Simulation summary

- MnAl2H5 (I4mm): r2SCAN + SOC hole-band spin splitting 0.00 meV, valence-band spin-splitting constant 0.08 eV Å, SOC-induced conduction-band spin splitting 12 meV